At the DFT (PBE) level, the (100) surface of Al2SeS [Pmn21] (9.4 Å film) shows a surface energy of 0.57 J/m².
At the PET-OMat-S (machine-learned potential) level, the (0001) facet of δ-Ni2Al3 (film thickness 19.7 Å) shows a surface energy of 1.67 J/m².
According to r2SCAN meta-GGA, the (100) surface of NbSiAs [P4/nmm] (5.2 Å film) has a surface energy of 2.06 J/m².
According to PET-MAD-S 1.6 (machine-learned potential), the (111) facet of CaF2-type nickel disilicide (film thickness 12.4 Å) has a surface energy of 1.27 J/m².
At the DFT-LDA level, the (010) surface of TiTaSi4 [P21/m] (3.6 Å film) (remark: doubtful: it includes the strain energy of another functional's geometry) shows a surface energy of 1.97 J/m².
According to DFT-LDA, the (11-20) surface of GaAlNP [P3m1] (5.2 Å film) (remark: doubtful: it includes the strain energy of another functional's geometry) has a surface energy of 0.90 J/m².
At the r2SCAN meta-GGA level, the (11-20) facet of TaNbC2 [R-3m] (film thickness 9.4 Å) shows a surface energy of 3.28 J/m².
At the PET-OMAD-S (machine-learned potential) level, the (010) facet of Ga2AlAs3 [Imm2] (film thickness 6.0 Å) shows a surface energy of 0.66 J/m².
At the optB86b-vdW level, the (100) facet of Co2HfSi2 [I4/mmm] (film thickness 9.3 Å) (remark: doubtful: it includes the strain energy of another functional's geometry) shows a surface energy of 2.89 J/m².
According to DFT (PBEsol), the (110) surface of CdO [F-43m] (9.0 Å film) has a surface energy of 0.82 J/m². In the lab, CdO (Fm-3m) shows a mean surface energy of 0.5 J/m² (rough surface enthalpy from heat of dissolution of powder, heat of solution calorimetry).
According to DFT-LDA, the (100) facet of orthorhombic nickel germanide [Pnma] (film thickness 5.3 Å) has a surface energy of 2.14 J/m².
At the rigid-ion Morse (force field) level, the (001) facet of perovskite gadolinium scandate (film thickness 10.9 Å) shows a surface energy of 1.45 J/m².
According to r2SCAN meta-GGA, the (11-20) facet of hexagonal close-packed rhenium (film thickness 11.0 Å) (remark: doubtful: it includes the strain energy of another functional's geometry) has a surface energy of 3.24 J/m².
According to WC, the (001) facet of SrCuO2 [Cmcm] (film thickness 8.0 Å) (remark: doubtful: it includes the strain energy of another functional's geometry) has a surface energy of 1.00 J/m².
According to rev-vdW-DF2, the (11-20) facet of Sc3AlN4 [R-3m] (film thickness 6.2 Å) (remark: doubtful: it includes the strain energy of another functional's geometry) has a surface energy of 2.72 J/m².
At the EAM (force field) level, the (11-20) facet of CoNiCu [P3m1] (film thickness 5.0 Å) shows a surface energy of 2.00 J/m².